Simulation summary

Si dangling bond (backed by two Ge and one Si) with added CH3 near the interface of HfO2/SiO2 on Si0.75Ge0.25(001) strained to Si, in Si₀.₇₅Ge₀.₂₅, 0.6 Å from interface 4 (lower (001) face of Si₀.₇₅Ge₀.₂₅, against SiO₂) by hybrid DFT (HSE06) (remark: one site in one model; the site was built around H, so may be tight; a lower structure may be missing; not checked against measurements) => binding energy (positive if bound) relative to a free CH3 radical (charge 0 before and after) 2.07 eV, binding energy (positive if bound) relative to a free CH3 radical (Fermi level at the VBM of Si0.75Ge0.25) 2.07 eV, binding energy (positive if bound) relative to a free CH3 radical (Fermi level at mid-gap of Si0.75Ge0.25) 2.07 eV, binding energy (positive if bound) relative to a free CH3 radical (Fermi level at the CBM of Si0.75Ge0.25) 1.65 eV
an O dangling bond (backed by one Si) with added CH3 near the interface of SiO2 on Si(001), 4.0 Å into the amorphous SiO2 from interface 1 by HISS (remark: one site in one model; the site was built around H, so may be tight; a lower structure may be missing; not checked against measurements) => binding energy (positive if bound) relative to a free CH3 radical (Fermi level at the VBM of Si) 3.40 eV, binding energy (positive if bound) relative to a free CH3 radical (Fermi level at mid-gap of Si) 2.70 eV, binding energy (positive if bound) relative to a free CH3 radical (Fermi level at the CBM of Si) 2.00 eV